Computed values

thermal ALD of Rh on Rh(111) from Rh(MeCp)(chd), then (CH3)2NNH2 (doses: 10 Pa for 2 s then 100 Pa for 10 s, with 5 s purges, chd: 1,3-cyclohexadiene) was studied in a mean-field microkinetic model on optB88-vdW//rev-vdW-DF2 (worse than guessing on published processes) (remark: this model missed its lab check; the model has no sink for the precursor's carbon, so any that stays limits growth; no growth of Rh, with solid C favoured; that may be false, as this functional puts deposition too far uphill; not yet steady), where its net Rh growth per cycle (100 °C) equals 0.00 atoms/nm².